SnNbTi2 (110) (Ama2, no. 40), 8.5-Å-thick slab by r²SCAN -> computed energy gap 0.00 eV
Ti2Te (001) (I4/mmm, no. 139), 13.1-Å-thick slab by HISS -> computed energy gap 0.00 eV
BaPd5Ga2 (Immm) by r²SCAN -> computed energy gap 0.00 eV
SrZnGa (P63/mmc), (11-20) surface, 4.5 Å film by GGA-PBEsol -> computed energy gap 0.00 eV